Simulation summary

Within PET-OMAD-S (machine-learned potential), ordered In0.6Al0.4P [R3m, no. 160] is found to have a V/N of 23.3 Å³/atom.

Within DFT-PBEsol, ordered Hf0.5Zr0.5O2 [P2_1, no. 4] is found to have a V/N of 11.5 Å³/atom.